F on O's site in amorphous InGaZnO4 (cooled at 3 K/ps), at an O site originally bonded to Ga at 1.90 Å, Zn at 1.92 Å, Zn at 2.01 Å, In at 2.30 Å; HSE06 (relaxed in HSE06) (remark: a learned potential made the glass; not checked against measurements; one site in one model); V_O filling energy per ½F2 (charge 0 vacant, +1 occupied, εF at the CBM, negative if energy is released): -4.08 eV; V_O filling energy per ½F2 (charge +2 vacant, +1 occupied, εF at the CBM, negative if energy is released): -3.95 eV